Simulation summary

According to DFT-r2SCAN, Ca2O16Zr7 [R-3] (at 300 K) has a lattice contribution to the thermal conductivity of 4.7 W/(m·K), a lattice contribution to thermal conductivity in the isotopically pure limit of 4.7 W/(m·K), a lattice thermal conductivity at a crystallite size of 100 nm of 3.5 W/(m·K), a phononic thermal diffusivity of 1.8 mm²/s, a ρc_v of 2.57 MJ/(m³ K) and a heat-capacity-weighted anharmonic linewidth-to-frequency ratio in percent of 2.8. According to r²SCAN+rVV10, beta-BiCsS2 (at 300 K) has a lattice thermal conductivity (κl) along [100] of 0.31 W/(m·K), a κph ∥ b of 0.50 W/(m·K) and a κL along c of 0.50 W/(m·K). At the DFT-r2SCAN level, ordered Hf0.5Zr0.5O2 [P-1] (at 300 K) shows a lattice contribution to the thermal conductivity of 10 W/(m·K), a lattice contribution to thermal conductivity in the isotopically pure limit of 10 W/(m·K), a lattice thermal conductivity at a crystallite size of 100 nm of 6.8 W/(m·K), a phononic thermal diffusivity of 3.7 mm²/s, a ρc_v of 2.68 MJ/(m³ K) and a heat-capacity-weighted anharmonic linewidth-to-frequency ratio in percent of 1.5. At the DFT-r2SCAN level, F4Ir [Fdd2] (at 300 K) shows a lattice thermal conductivity (κl) along [100] of 5.1 W/(m·K), a κph ∥ b of 5.9 W/(m·K) and a κL along c of 2.5 W/(m·K). At the r²SCAN+rVV10 level, BeMgTe2 [I-42d] (at 300 K) shows a lattice contribution to the thermal conductivity of 15 W/(m·K), a lattice contribution to thermal conductivity in the isotopically pure limit of 17 W/(m·K), a lattice thermal conductivity at a crystallite size of 100 nm of 7.1 W/(m·K), a phononic thermal diffusivity of 11 mm²/s, a ρc_v of 1.35 MJ/(m³ K) and a heat-capacity-weighted anharmonic linewidth-to-frequency ratio in percent of 0.48. At the r²SCAN+U level, CoCrSbO6 [P42nm] (at 300 K) shows a lattice thermal conductivity (κl) along [100] of 21 W/(m·K), a κph ∥ b of 21 W/(m·K) and a κL along c of 23 W/(m·K). At the DFT-r2SCAN level, BS2Tl [R-3m] (at 600 K) shows a lattice contribution to the thermal conductivity of 0.59 W/(m·K), a lattice contribution to thermal conductivity in the isotopically pure limit of 0.60 W/(m·K), a lattice thermal conductivity at a crystallite size of 100 nm of 0.58 W/(m·K), a phononic thermal diffusivity of 0.33 mm²/s, a ρc_v of 1.82 MJ/(m³ K) and a heat-capacity-weighted anharmonic linewidth-to-frequency ratio in percent of 7.7. According to r²SCAN+rVV10, CrMoSe4 [P-6m2] (at 600 K) (remark: metallic, and in good metals electrons carry most of the heat; the lattice part leaves out scattering by electrons, so may be too high) has a lattice contribution to the thermal conductivity of 13 W/(m·K), a lattice contribution to thermal conductivity in the isotopically pure limit of 13 W/(m·K), a lattice thermal conductivity at a crystallite size of 100 nm of 8.2 W/(m·K), a phononic thermal diffusivity of 6.4 mm²/s, a ρc_v of 1.97 MJ/(m³ K) and a heat-capacity-weighted anharmonic linewidth-to-frequency ratio in percent of 1.2. According to r²SCAN+rVV10, Ca6NP3 [R-3] (at 300 K) has a lattice contribution to the thermal conductivity of 3.7 W/(m·K), a lattice contribution to thermal conductivity in the isotopically pure limit of 3.8 W/(m·K), a lattice thermal conductivity at a crystallite size of 100 nm of 2.5 W/(m·K), a phononic thermal diffusivity of 2.6 mm²/s, a ρc_v of 1.45 MJ/(m³ K) and a heat-capacity-weighted anharmonic linewidth-to-frequency ratio in percent of 1.9. At the DFT-r2SCAN level, EuBi2O4Cl [P4/mmm] (at 600 K) shows a lattice thermal conductivity (κl) along [100] of 4.8 W/(m·K), a κph ∥ b of 4.8 W/(m·K) and a κL along c of 0.71 W/(m·K). At the DFT-r2SCAN level, AlPSi [P3m1] (at 600 K) shows a lattice thermal conductivity (κl) along [100] of 41 W/(m·K), a κph ∥ b of 41 W/(m·K) and a κL along c of 35 W/(m·K). According to DFT-r2SCAN, Ca2LaO6Ru [P-1] (at 600 K) has a lattice contribution to the thermal conductivity of 1.6 W/(m·K), a lattice contribution to thermal conductivity in the isotopically pure limit of 1.6 W/(m·K), a lattice thermal conductivity at a crystallite size of 100 nm of 1.5 W/(m·K), a phononic thermal diffusivity of 0.55 mm²/s, a ρc_v of 2.94 MJ/(m³ K) and a heat-capacity-weighted anharmonic linewidth-to-frequency ratio in percent of 7.1. According to DFT-r2SCAN, BaMg2Si2Sr [P4mm] (at 300 K) (remark: metallic, and in good metals electrons carry most of the heat; the lattice part leaves out scattering by electrons, so may be too high) has a lattice contribution to the thermal conductivity of 3.6 W/(m·K), a lattice contribution to thermal conductivity in the isotopically pure limit of 3.6 W/(m·K), a lattice thermal conductivity at a crystallite size of 100 nm of 2.3 W/(m·K), a phononic thermal diffusivity of 2.5 mm²/s, a ρc_v of 1.42 MJ/(m³ K) and a heat-capacity-weighted anharmonic linewidth-to-frequency ratio in percent of 1.7. At the DFT-r2SCAN level, Na2MgGeO4 [Pc] (at 600 K) shows a lattice thermal conductivity (κl) along [100] of 3.6 W/(m·K), a κph ∥ b of 3.2 W/(m·K) and a κL along c of 4.2 W/(m·K). According to DFT-r2SCAN, GeO5Y2 [C2/c] (at 300 K) has a lattice contribution to the thermal conductivity of 3.2 W/(m·K), a lattice contribution to thermal conductivity in the isotopically pure limit of 3.2 W/(m·K), a lattice thermal conductivity at a crystallite size of 100 nm of 2.5 W/(m·K), a phononic thermal diffusivity of 1.4 mm²/s, a ρc_v of 2.25 MJ/(m³ K) and a heat-capacity-weighted anharmonic linewidth-to-frequency ratio in percent of 2.2. According to DFT-r2SCAN, GaIrRuTi [F-43m] (at 300 K) has a lattice contribution to the thermal conductivity of 17 W/(m·K), a lattice contribution to thermal conductivity in the isotopically pure limit of 18 W/(m·K), a lattice thermal conductivity at a crystallite size of 100 nm of 11 W/(m·K), a phononic thermal diffusivity of 6.1 mm²/s, a ρc_v of 2.73 MJ/(m³ K) and a heat-capacity-weighted anharmonic linewidth-to-frequency ratio in percent of 0.39.